Calculated properties

At the r2SCAN ΔSCF on r2SCAN+rVV10 geometries level, a surface Ir atom (bonded to 9 Ir, and to N of the adsorbate; 0.1 Å above the adsorbate-free surface's top heavy atom; one of 2 alike) beside reacted SiH(NMe2)3 (split into C6H18N3Si (on Ir) and H (on Ir)) on bare Ir(111) (coverage 0.98 per nm²) (remark: its lab check passed, but had no case like this; other products may be lower) shows an Ir 4f7/2 core-electron binding energy (CEBE) from E_F on a scale anchored to one measured line of 60.68 eV, an Ir 4f7/2 chemical shift referenced to the substrate's own Ir 4f7/2 line of -0.12 eV, an initial-state component of the Ir 4f7/2 binding energy shift with respect to the substrate line of -0.22 eV and an Ir 4f7/2 core-level shift from the substrate line (final-state part only) of 0.10 eV.